## 3-layer stack of BN in Ab Bc Ca stacking, stacking order: bottom → top, anions: uppercase
LDA results
remark: not checked against measurements
difference in mean electrostatic potential at the atomic sites (layer 2 minus layer 1, counted from the bottom): 163.5 mV
difference in mean electrostatic potential at the atomic sites (layer 3 minus layer 2, counted from the bottom): 131.6 mV

## reaction Al(CH3CH(CH2)CH3)3* + ScCp2Cl* → Al(CH3CH(CH2)CH3)3Cl* + ScCp2* on Al/Sc-terminated Al3Sc(111)
RPBE//rev-vdW-DF2 results
remark: the path may rise further; only an estimate, as no saddle converged
E$_a$ relative to separately adsorbed reactants: 0.80 eV

## amorphous In-Ga-Zn oxide (In:Ga:Zn = 10:1:1), In atom (neighbours O at 2.03, 2.10, 2.19 and 2.31 Å; H at 1.85 Å; nearest metal Ga at 3.16 Å; 1.85 Å from the defect) at an O vacancy holding one H (charge +1; as H on metal; the missing O was bonded to 4 In; nearest metals In at 2.0 Å, In at 2.3 Å, In at 2.6 Å, In at 2.7 Å and Ga at 3.4 Å)
HSE06 ΔSCF on r2SCAN geometries results
remark: not checked against measurements; a learned potential made the glass; without the cell's charged background, about 0.2 eV higher per unit of positive charge
In 3d core-level binding energy shift relative to the In average in the defect-free film: 0.22 eV

## Se/1H-WS$_2$ (one Se atom, free-standing monolayer, one top-side V_S)
HSE06-D3(BJ) on r2SCAN+rVV10 geometries results
remark: r2SCAN+rVV10 missed the one such barrier measured; bonds of the sheet break open; the guest pulls one of the sheet's atoms from its place; partly strain, at r2SCAN+rVV10's lattice constant
energy of the penetration transition state with respect to the isolated atom: 2.77 eV

## orthorhombic ZrSi (Cmcm), native Zr interstitial (Zr$_{\mathrm{i}}$)
r2SCAN + transition-state theory with r2SCAN vibrations results
remark: this method missed its lab check on diffusion in compounds; its lowest form is Zr on Si's site plus Si interstitial; a lower path may exist
log10(D$_{defect}$,c / cm² s⁻¹) at 300 °C: -12.7

## gas-phase reaction MoO2Br2 + Si(CH3)(OSiH3)3 → MoO(OSi(OSiH3)3)(CH3)Br2, second reactant: a molecular model of a methyl; surface modeled: a low-k organosilicate
ωB97M-V//ωB97X-D3(BJ) (ωB97X-V for some structures) results
remark: another of the model's groups binds in the highest saddle, which may lie too low
transmission coefficient κ (Eckart tunneling, highest TS, 100 °C): 1
transmission coefficient κ (Eckart tunneling, highest TS, 200 °C): 1
transmission coefficient κ (Eckart tunneling, highest TS, 300 °C): 1
transmission coefficient κ (Eckart tunneling, highest TS, 400 °C): 1

## one F atom replacing one O atom in a-InGaZnO$_4$ cooled at a rate of 270 K ps⁻¹, fluorine incorporated as fluoride, binding gallium at 1.96 Å and two indium atoms at 2.15 and 2.37 Å, defect charge +1
r2SCAN results
remark: a learned potential made the glass
highest local vibrational mode frequency of the defect (harmonic, frozen host): 486 cm^-1
atoms-in-molecules (AIM) charge on that fluorine atom: -0.81 e

## interstitial H at the (112)[1-10] symmetric tilt grain boundary in C11b WSi2, most stable site, one solute atom per 0.82 nm²
r2SCAN results
distance from the H solute to the nearest W atom: 1.87 Å
distance from the H solute to the nearest Si atom: 2.34 Å
site volume of the H solute from Voronoi tessellation: 11.4 Å³